DFT results

SevenNet-l3i5 (machine-learned potential) run on hexagonal Ge3Ni7Si in #187 finished: Hill-averaged shear modulus G_H = 37.94 GPa, Hill-averaged Young's modulus = 106.4 GPa, elastic stiffness constant C11 = 258.5 GPa, elastic stiffness constant C12 = 200.0 GPa, elastic stiffness constant C13 = 115.9 GPa, elastic stiffness constant C33 = 266.7 GPa
r2SCAN run on PdNi2InSb in P3m1, +1% biaxial strain in the (0001) plane finished: lattice parameter a = 4.242 angstrom, lattice parameter c = 5.317 angstrom, density = 9.226 g cm⁻³, average distance from each atom to its closest neighbor = 2.557 angstrom, shortest center-to-vertex distance in the In coordination polyhedron = 2.627 angstrom, first-shell In bond distance (max.) = 2.817 angstrom
r2SCAN+D3(BJ) run on triclinic C28H14Cl2N4 in #2, biaxial ε_∥ = +2.25%, (001) plane finished: min. optical phonon freq. at Γ (imag. as negative) = 39.15 cm-1
HSE06+D3 run on monoclinic S4Se2Sn2Zr in #12 finished: theoretical E_gap = 1.16 eV